Simulation summary

Ba4SiBr4 in C2/m, on the lattice of Ba4SiCl4 by DFT (PBEsol) -> mean nearest-neighbour distance 3.173 Å, mean radius of the first coordination shell around the bromine site 3.270 Å
SbPbF7 in P-1, No. 2, pressurized to 4 GPa by hybrid DFT (HSE06) -> electron band mass 1.03 m_0